First-principles data

compound & space group & case & method & remark & result \\
\hline
Pt5Cu & No. 123 & (110)-oriented surface, 7.8 Å film & HSE06 & doubtful & electronic density of states near the Fermi level (within about 0.2 eV) 0.721 states/eV per atom \\
HfTe & No. 129 & 2D sheet, 3 layers & HSE06+D3(BJ) & - & work function 3.36 eV \\
Y3Rh2In & No. 123 & (110)-oriented surface, 4.8 Å film & vdW-DF2 & - & work function 3.63 eV \\
HfTiSe2Te2 & P3m1 & As substituting for Te (site 1 of 4), 1 in 12 & SCAN+rVV10 & - & electronic density of states near the Fermi level (within about 0.4 eV) 0.327 states/eV per atom \\